Crystal, Space group, System, Theory, Remark, Result
SnIrTe, P21/c, (001) surface, r2SCAN, "on (001), next to Ir", barrier to splitting gaseous CH4 in r2SCAN 0.82 eV; barrier to splitting adsorbed CH4 in r2SCAN 0.90 eV; transition-state energy for splitting CH4 in r2SCAN 0.82 eV; energy of CH4's fragments side by side in r2SCAN 0.59 eV
InNb5Te3, Cm, (001) surface, r2SCAN, "on the second side of (001), next to Nb", barrier to splitting gaseous CH4 in r2SCAN 0.98 eV; barrier to splitting adsorbed CH4 in r2SCAN 1.10 eV; transition-state energy for splitting CH4 in r2SCAN 0.98 eV
Rh₅Bi₈ (100), P1̄, -, r2SCAN, "on (100), next to Rh", barrier to splitting gaseous CH4 in r2SCAN 0.33 eV; barrier to splitting adsorbed CH4 in r2SCAN 0.66 eV; transition-state energy for splitting CH4 in r2SCAN 0.33 eV; energy of CH4's fragments side by side in r2SCAN 0.15 eV
LaTh₂Ni (011), Pnma, -, r2SCAN, "on (011), next to La and Th", barrier to splitting gaseous CH4 in r2SCAN 0.66 eV; barrier to splitting adsorbed CH4 in r2SCAN 0.84 eV; transition-state energy for splitting CH4 in r2SCAN 0.66 eV; energy of CH4's fragments side by side in r2SCAN -0.72 eV
IrIn₃₁Sb₃₂ (113̄), Cm, -, r2SCAN, "on the IrIn15Sb16 side of (11−3), next to Ir", barrier to splitting gaseous CH4 in r2SCAN 0.52 eV; transition-state energy for splitting CH4 in r2SCAN 0.52 eV; energy of CH4's fragments side by side in r2SCAN -0.02 eV
SrO (strontium oxide), P6₃/mmc, (112̄16) slab, r2SCAN, "on (1 1 −2 16), C next to Sr, H to O and Sr", barrier to splitting gaseous CH4 in r2SCAN 0.34 eV; barrier to splitting adsorbed CH4 in r2SCAN 0.53 eV; transition-state energy for splitting CH4 in r2SCAN 0.34 eV
Pt2Be2Zn, P4/mbm, (210) surface, r2SCAN, "on (210), C next to Be, H to Be and Pt", barrier to splitting gaseous CH4 in r2SCAN 1.06 eV; barrier to splitting adsorbed CH4 in r2SCAN 1.14 eV; transition-state energy for splitting CH4 in r2SCAN 1.06 eV
FeB-type hafnium monosilicide (210), -, -, r2SCAN, "on (210), C next to Hf, H to Hf and Si", barrier to splitting gaseous CH4 in r2SCAN 0.94 eV; barrier to splitting adsorbed CH4 in r2SCAN 1.16 eV; transition-state energy for splitting CH4 in r2SCAN 0.94 eV; energy of CH4's fragments side by side in r2SCAN 0.62 eV
Li₄RhIrPd₈Ag₆In₁₂ (110), F4̄3m, -, r2SCAN, "on the Li2RhIrPd4Ag2In6 side of (110), next to Ir", barrier to splitting gaseous CH4 in r2SCAN 0.74 eV; barrier to splitting adsorbed CH4 in r2SCAN 0.86 eV; transition-state energy for splitting CH4 in r2SCAN 0.74 eV; energy of CH4's fragments side by side in r2SCAN 0.07 eV
Hf2Nb3CuSi3, Pnma, (010) surface, r2SCAN, "on (010), next to Hf and Nb", barrier to splitting gaseous CH4 in r2SCAN 0.85 eV; transition-state energy for splitting CH4 in r2SCAN 0.85 eV; energy of CH4's fragments side by side in r2SCAN -0.31 eV
Sr2Ge, Fm-3m, (110) surface, r2SCAN, "on (110), C next to Sr, H to Ge and Sr", barrier to splitting gaseous CH4 in r2SCAN 1.03 eV; barrier to splitting adsorbed CH4 in r2SCAN 1.18 eV; transition-state energy for splitting CH4 in r2SCAN 1.03 eV
La₃ZnAlO₇ (112̄0), P6₃, -, r2SCAN, "on (11−20), C next to La, H to La and O", barrier to splitting gaseous CH4 in r2SCAN 0.68 eV; barrier to splitting adsorbed CH4 in r2SCAN 0.94 eV; transition-state energy for splitting CH4 in r2SCAN 0.68 eV
Hf3ZrTi5, P-62m, (10-10) surface, r2SCAN, "on the HfTi2 side of (10−10), next to Ti", barrier to splitting gaseous CH4 in r2SCAN 0.10 eV; barrier to splitting adsorbed CH4 in r2SCAN 0.25 eV; transition-state energy for splitting CH4 in r2SCAN 0.10 eV; energy of CH4's fragments side by side in r2SCAN -1.42 eV
ThB₂C₂ (001), P4/mbm, -, r2SCAN, "on the Th side of (001), next to Th", barrier to splitting gaseous CH4 in r2SCAN 0.49 eV; barrier to splitting adsorbed CH4 in r2SCAN 0.57 eV; transition-state energy for splitting CH4 in r2SCAN 0.49 eV; energy of CH4's fragments side by side in r2SCAN -1.55 eV
Ni₆IrZn₃Ga₂ (001), P1, -, r2SCAN, "on the NiIrZn2 side of (001), next to Ir", barrier to splitting gaseous CH4 in r2SCAN 0.49 eV; barrier to splitting adsorbed CH4 in r2SCAN 0.56 eV; transition-state energy for splitting CH4 in r2SCAN 0.49 eV
Ni2Pt3, P-1, (001) surface, r2SCAN, "on (001), next to Pt", barrier to splitting gaseous CH4 in r2SCAN 1.09 eV; barrier to splitting adsorbed CH4 in r2SCAN 1.17 eV; transition-state energy for splitting CH4 in r2SCAN 1.09 eV; energy of CH4's fragments side by side in r2SCAN 0.43 eV
MgTiN₂ (010), Pnma, -, r2SCAN, "on (010), C next to Ti, H to N and Ti", barrier to splitting gaseous CH4 in r2SCAN 1.27 eV; barrier to splitting adsorbed CH4 in r2SCAN 1.37 eV; transition-state energy for splitting CH4 in r2SCAN 1.27 eV
Rh₇Ga₂As₃ (0001), R3̄m, -, r2SCAN, "on the second side of (0001), next to Rh", barrier to splitting gaseous CH4 in r2SCAN 0.66 eV; barrier to splitting adsorbed CH4 in r2SCAN 0.82 eV; transition-state energy for splitting CH4 in r2SCAN 0.66 eV; energy of CH4's fragments side by side in r2SCAN 0.42 eV
HfNi₁₀ZnGa₈ (312), I4/m, -, r2SCAN, "on (312), C next to Hf, H to Hf and Ni", barrier to splitting gaseous CH4 in r2SCAN 0.60 eV; barrier to splitting adsorbed CH4 in r2SCAN 0.93 eV; transition-state energy for splitting CH4 in r2SCAN 0.60 eV; energy of CH4's fragments side by side in r2SCAN 0.14 eV
Ni₇Si (111), Fm3̄m, -, r2SCAN, "on the Ni side of (111), next to Ni", barrier to splitting gaseous CH4 in r2SCAN 0.84 eV; energy of CH4's fragments side by side in r2SCAN 0.05 eV; transition-state energy for splitting CH4 in r2SCAN 0.84 eV
MgAlVO4, Imma, (110) surface, r2SCAN, "on (110), C next to V, H to O and V", barrier to splitting gaseous CH4 in r2SCAN 0.72 eV; barrier to splitting adsorbed CH4 in r2SCAN 0.93 eV; transition-state energy for splitting CH4 in r2SCAN 0.72 eV
Hf₂Nb₃Al₂Si₂ (101), Pnma, -, r2SCAN, "on (101), next to Hf and Nb", barrier to splitting gaseous CH4 in r2SCAN 0.18 eV; barrier to splitting adsorbed CH4 in r2SCAN 0.51 eV; transition-state energy for splitting CH4 in r2SCAN 0.18 eV
Ni₂₁B₂₀ (001), C2/m, -, r2SCAN, "on the second side of (001), next to Ni", barrier to splitting gaseous CH4 in r2SCAN 0.36 eV; barrier to splitting adsorbed CH4 in r2SCAN 0.81 eV; transition-state energy for splitting CH4 in r2SCAN 0.36 eV; energy of CH4's fragments side by side in r2SCAN -0.07 eV
YTiSi (001), P4/nmm, -, r2SCAN, "on (001), C next to Y, H to Si and Y", barrier to splitting gaseous CH4 in r2SCAN 1.06 eV; barrier to splitting adsorbed CH4 in r2SCAN 1.16 eV; transition-state energy for splitting CH4 in r2SCAN 1.06 eV; energy of CH4's fragments side by side in r2SCAN 0.29 eV